DFT (PBEsol) run on ilmenite-type lithium metaarsenate, (0001)-plane biaxial strain: +0.8% finished: energy relative to the unstrained cell = 1.323 meV/atom, mean in-plane stress, positive in tension = 3.220 GPa
MACE-MPA-0 (machine-learned potential) run on Hf2Ti3C2N3 (Imm2), (001)-plane biaxial strain: +2% finished: energy relative to the unstrained cell = 15.00 meV/atom, mean in-plane stress, positive in tension = 10.83 GPa
MACE-MPA-0+D3(BJ) (machine-learned potential) run on lanthanum copper oxyselenide (P4/nmm), (001)-plane biaxial strain: -1.6% finished: energy relative to the unstrained cell = 3.951 meV/atom, mean in-plane stress, positive in tension = -2.330 GPa
RPBE run on HfZrO4 (P-4m2), -3% biaxial strain in the (001) plane finished: energy relative to the unstrained cell = 36.27 meV/atom, mean in-plane stress, positive in tension = -16.89 GPa
DFT (PBE) run on 2H-silicon carbide, -0.5% strain applied along the [0001] axis finished: energy relative to the unstrained cell = 0.446 meV/atom, uniaxial stress, positive in tension = -2.646 GPa
MACE-MPA-0 (machine-learned potential) run on GeSi5 (Pm), [010]–[001] shear strain: +3.6% finished: energy relative to the unstrained cell = 3.469 meV/atom, shear stress = 1.482 GPa
DFT (LDA) run on H4NF (P63mc), +0.5% biaxial strain in the (0001) plane finished: energy relative to the unstrained cell = 0.045 meV/atom, mean in-plane stress, positive in tension = 0.202 GPa
rev-vdW-DF2 run on TaAuLiCl6 (R3), -3% strain applied along the [1-100] axis finished: energy relative to the unstrained cell = 1.713 meV/atom, uniaxial stress, positive in tension = -0.732 GPa
PET-MAD-S 1.6+D3(BJ) (machine-learned potential) run on Sb2Se2Te (R-3m), (0001)-plane biaxial strain: +1% finished: energy relative to the unstrained cell = 1.233 meV/atom, mean in-plane stress, positive in tension = 0.683 GPa
DFT (LDA) run on ordered Hg0.75Zn0.25Te (P-4m2), (001)-plane biaxial strain: +2.4% finished: energy relative to the unstrained cell = 4.994 meV/atom, mean in-plane stress, positive in tension = 1.005 GPa
MACE-MPA-0 (machine-learned potential) run on thortveitite-type yttrium pyrosilicate, +1% strain applied along the [001] axis finished: energy relative to the unstrained cell = 0.482 meV/atom, uniaxial stress, positive in tension = 1.151 GPa
BKS (force field) run on silica (C2/c), -3% strain applied along the [001] axis finished: energy relative to the unstrained cell = 3.127 meV/atom, uniaxial stress, positive in tension = -2.580 GPa